Simulation summary

formula, symmetry, functional, remark, result
Sr2KSbO, P4/mmm, r2SCAN meta-GGA, -, direction-averaged hole mass m_h (harmonic mean) 0.294 mₑ
AcSr2NaTe3Se, Pm, DFT (PBEsol), -, direction-averaged hole mass m_h (harmonic mean) 0.483 mₑ; Voigt–Reuss–Hill shear modulus 20.89 GPa; VRH-averaged elastic modulus E 52.63 GPa; Γ-point frequency of the computational cell's topmost phonon branch 157.6 1/cm; enthalpy of mixing ΔH_mix from the P2/m end members NaSr2AcTe4 and NaSr2AcSe4 4.087 meV/atom; Poisson's ratio (Voigt–Reuss–Hill average) 0.260
Cs2HOCl, P21/m, r2SCAN meta-GGA, doubtful, direction-averaged hole mass m_h (harmonic mean) 4.302 mₑ
LiNaK2TeSe, I212121, optB88-vdW, doubtful: the cell isn't fully relaxed, direction-averaged hole mass m_h (harmonic mean) 0.702 mₑ
CaB2Te4, Cccm, HSE06 hybrid DFT, doubtful, direction-averaged hole mass m_h (harmonic mean) 0.406 mₑ
CsAgCaTe2, I-4m2, r2SCAN meta-GGA, -, direction-averaged hole mass m_h (harmonic mean) 0.968 mₑ
Sc2Lu2S3O4, Amm2, mTASK, -, direction-averaged hole mass m_h (harmonic mean) 0.766 mₑ
Al3BN2P2, P-4m2, TASK, -, direction-averaged hole mass m_h (harmonic mean) 0.429 mₑ
AlScMgS4, Imma, DFT (PBEsol), -, direction-averaged hole mass m_h (harmonic mean) 0.596 mₑ; Voigt–Reuss–Hill shear modulus 36.50 GPa; VRH-averaged elastic modulus E 95.54 GPa; Poisson's ratio (Voigt–Reuss–Hill average) 0.309; v_L (polycrystal) 6.980 km/s
CaBaPCl, R3m, GLLB-SC, -, direction-averaged hole mass m_h (harmonic mean) 1.146 mₑ
CdLi2I4, C2/m, r2SCAN meta-GGA, doubtful, direction-averaged hole mass m_h (harmonic mean) 1.293 mₑ
CIn4Cl6O, R3m, r²SCAN+D3(BJ)-ATM, doubtful, direction-averaged hole mass m_h (harmonic mean) 0.973 mₑ
Cs3SO4F, P-43m, DFT (PBEsol), doubtful, direction-averaged hole mass m_h (harmonic mean) 2.565 mₑ
SnHf2SiO8, Cmm2, r2SCAN meta-GGA, -, direction-averaged hole mass m_h (harmonic mean) 1.950 mₑ
Cd2Ag2Ba2S5, C2/m, DFT (PBEsol), -, direction-averaged hole mass m_h (harmonic mean) 0.435 mₑ; Voigt–Reuss–Hill shear modulus 16.78 GPa; VRH-averaged elastic modulus E 44.87 GPa; Γ-point frequency of the computational cell's topmost phonon branch 300.6 1/cm; Poisson's ratio (Voigt–Reuss–Hill average) 0.337; v_L (polycrystal) 3.477 km/s
CaSWO6, P3, rMS-RPBEl, -, direction-averaged hole mass m_h (harmonic mean) 6.041 mₑ